tetragonal HfPtPdCu (space group I$\bar{4}$m2, no. 119), (1 0 0)-oriented surface, 9.9 Å thick | r²SCAN | mean nearest-neighbour distance: 2.731 Å | height difference between the highest and lowest nuclei in the film: 8.022 Å | minimum distance between any two atoms: 2.695 Å
IrF3 (space group R-3c), (10-10) surface, 7.1 Å film | HSE06 | ionization energy: 6.92 eV
orthorhombic CsCuZrSe$_{3}$ (space group Cmcm, no. 63), antimony at the selenium position (SbSe) (6-fold site), substitution level 1/18 | LDA | calculated energy of the lowest unoccupied state relative to the highest occupied state: 0.000 eV
MgCd2S3 (space group Cm) | HSE06 | calculated largest energy gap near the Fermi level: 2.758 eV | calculated energy of the lowest unoccupied state relative to the highest occupied state: 2.758 eV